Calculated properties

At the BEEF-vdW on rev-vdW-DF2 geometries level, an ordered monolayer of the amine C6H7N (R-NH2 → RNH2*, R = phenyl) on bare tetragonal SrTiO3(001), SrO-ended (surface density 2.2 molecules per nm², 2 in each cell) (remark: not checked against measurements; protons moved, so the layer isn't quite the equation's product) shows a monolayer formation energy per molecule from the uncoated substrate and the vapor (negative values favorable) of -0.97 eV.

At the BEEF-vdW on rev-vdW-DF2 geometries level, an ordered monolayer of the amine C4H11N (R-NH2 → RNH2*, R = butyl) on Re(0001) (clean surface) (surface density 4.36 molecules per nm², 2 in each cell) (remark: not checked against measurements) shows a monolayer formation energy per molecule from the uncoated substrate and the vapor (negative values favorable) of -0.87 eV and a substrate work function before coating of 5.23 eV.

At the rev-vdW-DF2 level, an ordered monolayer of the phosphonic acid C18H39O3P (R-PO(OH)2 → RPO3H* + ½ H2, R = octadecyl) on bare RuAl(110) (3.19 molecules per nm², 2 per cell) (remark: not checked against measurements; r2SCAN+rVV10's magnetism here may be an artefact) shows a monolayer formation energy per molecule from the uncoated substrate and the vapor (negative values favorable) of -3.42 eV, an energy change per unit area on reaction of the gas with the uncoated surface (negative if energy is released) of -10.9 eV/nm² and a substrate work function before coating of 4.95 eV.

At the r2SCAN+rVV10 on rev-vdW-DF2 geometries level, an ordered monolayer of the thiol C10H5F17S (R-SH → RS* + H*, R = 1H,1H,2H,2H-perfluorodecyl, H* on a surface anion) on bare GaN(10-10) (3.04 molecules per nm², 1 per cell) (remark: not checked against measurements) shows a monolayer formation energy per molecule from the uncoated substrate and the vapor (negative values favorable) of -3.72 eV.